Simulation summary

MnCo in Pm-3m (+3% biaxial strain in the (111) plane, other dimensions held) was studied in MEAM (force field), where its strain energy E<sub>s</sub> equals 24.26 meV per atom and its mean in-plane stress σ<sub>∥</sub> (positive = tensile) equals 10.56 GPa.